{"compound": "SbTeI", "space_group": "Pnma", "method": "r2SCAN+rVV10", "frequency of the lowest Γ-point optical mode [1/cm]": 21, "maximum zone-center phonon frequency with LO-TO splitting [1/cm]": 177}
{"compound": "AgGa2O4H", "space_group": "R-3m", "method": "r2SCAN+rVV10", "frequency of the lowest Γ-point optical mode [1/cm]": 39, "maximum zone-center phonon frequency with LO-TO splitting [1/cm]": 1905, "mean polar phonon frequency [1/cm]": 312}
{"compound": "KMo3O9", "space_group": "C2/m", "method": "r2SCAN+rVV10", "frequency of the lowest Γ-point optical mode [1/cm]": -62, "maximum zone-center phonon frequency without the nonanalytic correction [1/cm]": 1017}
{"compound": "Cs3Ge3SbCl12", "space_group": "R3m", "method": "r2SCAN+rVV10", "frequency of the lowest Γ-point optical mode [1/cm]": 20, "maximum zone-center phonon frequency with LO-TO splitting [1/cm]": 310, "mean polar phonon frequency [1/cm]": 68}
{"compound": "NaSrB5O9", "space_group": "P1", "method": "r2SCAN+rVV10", "frequency of the lowest Γ-point optical mode [1/cm]": 72, "maximum zone-center phonon frequency with LO-TO splitting [1/cm]": 1501}
{"compound": "RbGeI3", "space_group": "Cc", "method": "r2SCAN+rVV10", "frequency of the lowest Γ-point optical mode [1/cm]": 28, "maximum zone-center phonon frequency with LO-TO splitting [1/cm]": 173, "mean polar phonon frequency [1/cm]": 74}
{"compound": "CsSb4O6I", "space_group": "P6/mmm", "method": "r2SCAN+rVV10", "frequency of the lowest Γ-point optical mode [1/cm]": 33, "maximum zone-center phonon frequency with LO-TO splitting [1/cm]": 731, "minimum eigenvalue of the static dielectric tensor": 6.59}
{"compound": "KAgTe", "space_group": "P63/mmc", "method": "r2SCAN+rVV10", "frequency of the lowest Γ-point optical mode [1/cm]": 42, "maximum zone-center phonon frequency with LO-TO splitting [1/cm]": 161}
{"compound": "MgIn2Se4", "space_group": "Imma", "method": "r2SCAN+rVV10", "frequency of the lowest Γ-point optical mode [1/cm]": 42, "maximum zone-center phonon frequency with LO-TO splitting [1/cm]": 302}
{"compound": "Tl3HgBr5", "space_group": "P4/mmm", "method": "r2SCAN+rVV10", "frequency of the lowest Γ-point optical mode [1/cm]": 11, "maximum zone-center phonon frequency with LO-TO splitting [1/cm]": 205, "mean polar phonon frequency [1/cm]": 22}
{"compound": "HgSbS3", "space_group": "P-1", "method": "r2SCAN+rVV10", "frequency of the lowest Γ-point optical mode [1/cm]": 20, "maximum zone-center phonon frequency with LO-TO splitting [1/cm]": 492}
{"compound": "Li2CuAlAs2", "space_group": "Ibam", "method": "r2SCAN+rVV10", "frequency of the lowest Γ-point optical mode [1/cm]": 65, "maximum zone-center phonon frequency with LO-TO splitting [1/cm]": 391}
{"compound": "KSbP2S6", "space_group": "P212121", "method": "r2SCAN+rVV10", "frequency of the lowest Γ-point optical mode [1/cm]": 17, "maximum zone-center phonon frequency with LO-TO splitting [1/cm]": 670, "mean polar phonon frequency [1/cm]": 58}
{"compound": "Rb3TaO4", "space_group": "Pnma", "method": "r2SCAN+rVV10", "frequency of the lowest Γ-point optical mode [1/cm]": 25, "maximum zone-center phonon frequency with LO-TO splitting [1/cm]": 849}
{"compound": "K2SiAs2", "space_group": "Ibam", "method": "r2SCAN+rVV10", "frequency of the lowest Γ-point optical mode [1/cm]": 68, "maximum zone-center phonon frequency with LO-TO splitting [1/cm]": 419}
{"compound": "NaGeBO4", "space_group": "R3c", "method": "r2SCAN+rVV10", "frequency of the lowest Γ-point optical mode [1/cm]": 67, "maximum zone-center phonon frequency with LO-TO splitting [1/cm]": 1090}